Y4P2S3 (space group P-6m2) by PET-OMat-S (machine-learned potential) -> V/N 24.9 Å³/atom
ordered PtGe0.5Si0.5 (space group P21/m, no. 11) by PET-OMat-S (machine-learned potential) -> V/N 16.1 Å³/atom